Simulation summary

Calculations on the recoil ejection of InCl from the surface of non-crystalline InGaZnO₄ with OH, rearranged, then with 3.4 chlorine per nm² replacing OH (14.02 eV recoil of InCl as a whole along the outward surface normal, 4 In-O bonds to the surface, In 1.89 Å below the highest atom, 1.16 nm² cell, 0 K, single trajectory, departing fragment = kicked atoms plus any ligands still attached, minus any atoms that broke away) with r2SCAN molecular dynamics (remark: a learned potential made the glass) yield a kinetic energy associated with the fragment's normal velocity at 13.3 fs of 12.52 eV, a kinetic energy associated with the fragment's normal velocity at 25.3 fs of 10.74 eV, a kinetic energy associated with the fragment's normal velocity at 40.3 fs of 8.80 eV, a kinetic energy associated with the fragment's normal velocity at 55.3 fs of 6.88 eV, a kinetic energy associated with the fragment's normal velocity at 73.3 fs of 4.75 eV and a kinetic energy associated with the fragment's normal velocity at 95.8 fs of 3.28 eV.